{"compound": "Sc2InS", "space_group": "#166", "method": "r²SCAN", "calculated band gap [eV]": 0.00}
{"compound": "Pd6Sn2Te", "space_group": "P-62m", "system": "Ag substituting for Pd (13-fold site), 1 in 18", "method": "r²SCAN", "density of states within about 0.4 eV of the Fermi level [states/eV per atom]": 0.367}
{"compound": "RuPdO4", "space_group": "Cmmm", "method": "SevenNet-0 (machine-learned potential)", "remark": "without LO-TO splitting", "highest zone-center phonon [cm⁻¹]": 607}
{"compound": "HfTiAsP(11-20) surface", "space_group": "#164", "system": "7.2 Å film", "method": "r²SCAN", "surface energy [J/m²]": 1.71}
{"compound": "Cs6Sn2BiSb5", "space_group": "#1", "method": "PET-MAD-S 1.6 (machine-learned potential)", "shear modulus (Hill average) [GPa]": 9.34, "Young's modulus (Hill average) [GPa]": 23.56, "highest zone-centre vibration of the computed cell [cm⁻¹]": 159.5, "energy of mixing from Cs3SnSb3 and Cs3SnBi3 in the Cm structure [meV/atom]": -4.399, "Poisson's ratio (Hill average)": 0.262, "longitudinal speed of sound in a polycrystal [km/s]": 2.451}
{"compound": "Ti2Te", "space_group": "I4/mmm", "system": "(001) surface, 13.1 Å film", "method": "r²SCAN", "surface energy [J/m²]": 2.36}
{"compound": "HfZrMoZn", "space_group": "F-43m", "system": "(110) surface, 4.7 Å film", "method": "optB88-vdW", "remark": "doubtful: it includes the strain energy of another functional's geometry", "surface energy [J/m²]": 1.90}
{"compound": "YRh2Sn(10-10) surface", "space_group": "#194", "system": "7.7 Å film", "method": "r2SCAN+D3(BJ)", "density of states within about 0.2 eV of the Fermi level [states/eV per atom]": 0.751}